1. LaTiTaIr2 (space group I-4m2): DFT-r2SCAN single-crystal elastic constant C11 245 GPa, single-crystal elastic constant C12 117 GPa, single-crystal elastic constant C13 118 GPa, single-crystal elastic constant C33 206 GPa, single-crystal elastic constant C44 35.1 GPa, single-crystal elastic constant C66 65.6 GPa